Calculated properties

Ag1 Cd1 Zr6 in Pm-3, #200 / HSE06 hybrid DFT / E_form -0.02 eV atom⁻¹
RbLiZnO2 in P3m1 / TM / E_form -1.50 eV atom⁻¹
Zr2Si3C5 in I-4m2 / r2SCAN+rVV10 (remark: doubtful: it includes the strain energy of another functional's geometry) / E_form -0.19 eV atom⁻¹
Ga1 Sn1 Y6 Zn4 in C2/m, #12 / r2SCAN meta-GGA / E_form -0.53 eV atom⁻¹
B1 Ga4 Sb5 in Imm2, #44 / PET-OMAD-S (machine-learned potential) / E_form 0.03 eV atom⁻¹
Ag1 Al6 Ir1 Ti1 in P4mm, #99 / MS-PBEl / E_form -0.19 eV atom⁻¹
Ag1 Cu1 Hg1 Si1 Te4 in I-4, #82 / PET-OMAD-S (machine-learned potential) / E_form -0.06 eV atom⁻¹
Ge1 In2 O6 Zn1 in P-3m1, #164 / BEEF-vdW / E_form -1.25 eV atom⁻¹